First-principles data

## orthorhombic ordered Si0.5Ge0.5 (Pmna), strained +1.5% in shear between [100] and [010]
Tersoff (force field) results
lowest optical phonon at the zone centre (negative if imaginary): 118.7 cm⁻¹

## rhombohedral YNbCS (R3m), same cell size and shape as ScNbCS
r2SCAN meta-GGA results
mean distance to the nearest neighbour: 2.321 Å
mean distance from the Y site to its 3 nearest neighbours: 2.375 Å

## tetragonal ordered Sn0.5Ge0.5C7 (P-4m2), under biaxial strain of -0.5% in the (001) plane
GGA-PBE results
static dielectric constant: 8

## orthorhombic ordered Mg0.75Hg0.25S0.25Te0.75 (Pmm2), -0.5% strain applied along the [100] axis
GGA-PBE results
hole mass (harmonic mean over directions): 0.328 m_e